Computed values

[PBEsol] IrNbSi in No. 62, (001) surface plane, 10.9 Å thick: vacuum work function = 4.37 eV
[rVV10] ClFeO in No. 59, 2D sheet, number of layers: 1 (remark: not the ground state): vacuum work function = 6.56 eV
[PBE] Al2Ga2GePd in No. 160, (11-20) surface plane, 6.4 Å thick: vacuum work function = 4.22 eV
[r²SCAN] YB4 in P4/mbm, (100) surface, 10.5 Å film: vacuum work function = 3.78 eV [expt.: YB4 (phase not stated): work function = 3.45 eV (1890 K, effective work function, approximate, thermionic emission)]
[LDA] Sc2InAl2N5 in C2/m, (100) surface, 4.4 Å film: vacuum work function = 3.29 eV
[optB88-vdW] BiInNi2 in No. 31, (100) surface plane, 4.0 Å thick: vacuum work function = 4.06 eV
[r²SCAN] Cu, slab model of the (110) surface, thickness ≈ 11 Å, Ag substituted for the outermost Cu: vacuum work function = 4.11 eV
[LDA+U] V2Cl3Br3, sheet (remark: doubtful: the cells may differ in a second way, such as a distortion that only some of them made, so their differences needn't come from the stated change): vacuum work function = 6.31 eV
[PBE+D3(BJ)] delafossite CuInO2 in No. 166, (10-10) surface plane, 6.8 Å thick: vacuum work function = 5.62 eV
[r²SCAN] WMo5 in C2/m, (100) surface, 7.7 Å film: vacuum work function = 4.19 eV
[PBEsol] MoW in No. 65, (100) surface plane, 11.0 Å thick: vacuum work function = 4.12 eV
[r²SCAN] RuNi2Al3 in Cmmm, (100) surface, 8.1 Å film: vacuum work function = 4.91 eV
[LDA] CoFe, slab model of the (110) surface, thickness ≈ 8 Å, Al substituted for the outermost Fe: vacuum work function = 4.89 eV
[PBEsol] HfO6Ta2 in No. 139, (100) surface plane, 5.3 Å thick: vacuum work function = 3.04 eV
[PBE] BiKO3 in No. 167, (11-20) surface plane, 12.1 Å thick: vacuum work function = 6.31 eV
[PBE+D3(BJ)] Ag3O4 in No. 14, (010) surface plane, 9.2 Å thick: vacuum work function = 6.10 eV
[PBEsol] HfN4NbZr2 in No. 187, (11-20) surface plane, 4.6 Å thick: vacuum work function = 3.70 eV
[PBEsol] orthorhombic CMo2, (001) surface plane, 7.8 Å thick: vacuum work function = 3.73 eV [expt.: CMo2 (phase not stated): work function = 4.74 eV]
[r²SCAN] Fe5Co in Cmmm, (010) surface, 8.0 Å film: vacuum work function = 4.92 eV
[WC] NiSbSe in No. 198, (001) surface plane, 9.0 Å thick: vacuum work function = 4.54 eV
[PBE] AsFeLi in No. 129, (100) surface plane, 7.6 Å thick: vacuum work function = 4.13 eV
[rVV10] TiCr2Si6 in C222, (001) surface, 6.3 Å film (remark: doubtful): vacuum work function = 4.50 eV
[WC] Hf2Si in I4/mcm, (100) surface, 12.9 Å film: vacuum work function = 2.57 eV
[RPBE+D3] SrIn2 in P63/mmc, (10-10) surface, 8.7 Å film: vacuum work function = 4.08 eV